According to ωB97X-D3(BJ), the gas-phase abstraction Al(CH3CH(CH3)O)(CH3)2 + NH2 → Al(CH3CH(CH3)O)(CH2)(CH3) + NH3 has a Hirshfeld charge q(Al) in the first product of 0.58 e, a d(N–H) of the new bond in the second product of 1.01 Å, a Mayer bond index for the N-H bond formed in the second product of 1.00 and a q_Hirshfeld(N) in product 2 of -0.33 e.